First-principles data

compound & system & theory & remark & result \\
\hline
amorphous phase of In-Ga-Zn-O with 2:1:2 cation stoichiometry & In atom (neighbours O at 2.09, 2.10, 2.12, 2.16 and 2.20 Å; nearest metal Zn at 3.01 Å; 4.8 Å from the defect) at an O vacancy (charge +1; the missing O was bonded to 2 Ga and 1 Zn; nearest metals Ga at 1.6 Å, Ga at 1.9 Å, Zn at 2.1 Å, Zn at 3.0 Å and In at 3.2 Å) & HSE06 on r²SCAN geometries & not checked against measurements; a learned potential made the glass; this method's Ga and In couplings were 30 to 70% too small in two measured radicals; the isotropic part lacks core polarization; this form is never the stable one in HSE06 & ¹¹⁵In isotropic hyperfine coupling constant 57.4 MHz; ¹¹⁵In A-tensor principal value (smallest by absolute value) 54.2 MHz; principal value of A(¹¹⁵In) with the second-largest magnitude 54.6 MHz; largest-magnitude principal value of the ¹¹⁵In hyperfine tensor 63.4 MHz \\
the Σ13 (431)[-111] symmetric tilt grain boundary in bcc W & - & RPBE & not checked against measurements & work of separation of the interface 4.35 J/m2 \\
cleavage of the Ge–O bond by H₂O₂ (O–O bond retained) in water for the Ge(OGeH₃)(OH)₂-OGeH₃ cluster model of GeO₂ & associative attack at 1 molar etchant, with 3 more water molecules included explicitly & ωB97M-V/C-PCM//B3LYP-D4 & this method missed its lab check; the change with temperature is unreliable; a lower path may exist & log10 of the Eyring rate constant per bond (s⁻¹) at 80 °C and 1 M etchant -0.8 \\
the gas-phase dissociative electron attachment e⁻ + ZrMeF → ZrMe⁻ + F & - & ωB97M-V//ωB97X-D3(BJ) & not checked against measurements; a ground state's spin is unsure & minimum energy thermochemically required for the reaction at 0 K 6.03 eV \\
(-111)-oriented monoclinic HfO₂ after surface hydroxylation (2.3 × 10¹⁴ terminal and 2.3 × 10¹⁴ bridging OH groups/cm²) & C atom (in C4H10Al; bonded to 2 H, C and Al; C-C 1.53 Å, C-Al 2.01 Å) of the adsorbed product of the step O-H* + AlEt3 → O-AlEt2* + C2H6, adsorption density 0.76 nm⁻² & r²SCAN on r²SCAN+rVV10 geometries & the product may have lower forms & initial-state Bader charge of C (no core hole) -0.58 e; atoms-in-molecules (AIM) charge on C with the core vacancy present and its charge counted -1.28 e; gain in QTAIM electron population of the adsorbate due to the core hole (exaggerates the charge transfer) 0.14 \\
gas-phase reaction CuCl(NMe3) → CuCl + NMe3 & - & PBE0-D3(BJ) & - & r(Cu-N), leaving ligand, reactant geometry 1.937 angstrom; total bond order to the leaving ligand (Wiberg-Mayer analysis) 0.29; reciprocal of the compliance constant of the bond that breaks 164 N/m; Bader fragment charge of the leaving ligand before dissociation 0.15 e; electronic bond dissociation energy without fragment relaxation 188 kJ/mol \\
gas-phase reaction GeMe3(nBu) → GeMe3 + nBu & - & a collision-limit estimate on ωB97M(2)//PBE0-D3(BJ) & not checked against measurements & maximum possible log10 k∞ at 200 °C, k∞ in s⁻¹ -16.5; maximum possible log10 k∞ at 300 °C, k∞ in s⁻¹ -10.1; maximum possible log10 k∞ at 400 °C, k∞ in s⁻¹ -5.6 \\
the gas-phase dissociation InH2(OH2) → InH(OH2) + H & - & CCSD(T)//ωB97X-D3(BJ) & not checked against measurements & bond cleavage energy at 0 K 1.46 eV \\